At the r2SCAN+rVV10 level, Ta4CoAs in P4/nbm shows an E<sub>form</sub> of -0.45 eV atom⁻¹. At the r2SCAN meta-GGA level, TmAgSe2 in P212121 shows an E<sub>form</sub> of -1.41 eV atom⁻¹. At the r2SCAN meta-GGA level, NaAl5Ti2O12 in Pbam shows an E<sub>form</sub> of -3.23 eV atom⁻¹. At the r2SCAN meta-GGA level, the gallium zirconium oxide Ga<sub>2</sub>ZrO<sub>5</sub> in No. 62 shows an E<sub>form</sub> of -2.62 eV atom⁻¹. At the r2SCAN meta-GGA level, Na2ZnO2 in P21/c shows an E<sub>form</sub> of -1.54 eV atom⁻¹. Measurements on Na2ZnO2 (phase not stated) find a formation enthalpy of -188 kcal/mol, or -1.63 eV/atom (298 K). According to r2SCAN meta-GGA, ScCo6Ge6 in P6/mmm has an E<sub>form</sub> of -0.21 eV atom⁻¹. At the r2SCANh level, the potassium lanthanum oxide KLaO<sub>2</sub> in No. 166 shows an E<sub>form</sub> of -2.87 eV atom⁻¹. According to r2SCAN+rVV10, Ag2ZnSiSeS3 in Cm has an E<sub>form</sub> of -0.53 eV atom⁻¹.